DFT results

## LiHf2N3 [P-3m1]
r2SCAN meta-GGA results
m_h* (harmonic average over directions): 0.770 m₀

## D022 NbAl3 [I4/mmm]
OFR2 results
mean atomic volume: 15.6 A^3/atom

## IrGaAl2 [Cmcm], cell parameters taken from CoGaAl2
r2SCAN meta-GGA results
avg. NN distance r_NN: 2.506 Å
average nearest-neighbor distance at the 9-coordinate Ir site: 2.521 Å

## ZrIr2As2 [I4/mmm]
HSE06 hybrid DFT results
enthalpy of formation: -0.39 eV per atom

## AgCu2Al4 [I4/mmm]
DFT (PBEsol) results
wavenumber of the lowest-lying optical phonon at the Brillouin zone centre (negative if imaginary): -48.24 cm^-1

## Ni5As [Cmmm]
WC results
D(E) averaged from about 0.2 eV below to about 0.2 eV above E_F: 1.353 states/eV per atom
maximum local spin moment: 0.001 μ_B

## VWNbRu [F-43m]
DFT (PBEsol) results
remark: without LO-TO splitting
highest optical phonon frequency at Γ: 245 cm^-1

## Zn5S2Se2Te [R3m], +1.5% (10-10) biaxial strain
DFT-LDA results
E(ε) − E(0): 3.811 meV per atom
mean in-plane normal stress in the tension-positive convention: 1.861 GPa